crystal, space group, theory, result
monoclinic Ba₁₂Ru₂O₁₅, "C2/m, No. 12", r²SCAN, incompressibility 87 GPa
WAs6O12, R-3, r²SCAN, heat of formation -1.43 eV/atom
monoclinic CaFeGe₂O₆, "C2/c, No. 15", r²SCAN+U, V/N 12.2 A^3/atom
monoclinic IrBiSb, "P2₁/c, No. 14", r²SCAN, elastic shear modulus 69 GPa; elastic modulus 172 GPa